Simulation summary

1. bare Rh(111), surface Rh atom (bonded to 9 Rh, and to Cl of the adsorbate; 0.1 Å above the adsorbate-free surface's top heavy atom; one of 2 alike) beside intact adsorbed SiMeCl3, coverage 1.01 per nm²: PBEsol ΔSCF on r²SCAN+rVV10 geometries (remark: its lab check passed, but had no case like this; at best metastable, as a reacted form is lower) Rh 3d5/2 binding energy (referenced to the Fermi level, calibrated to one measured line) 306.84 eV, ΔBE(Rh 3d5/2) vs. the substrate peak -0.38 eV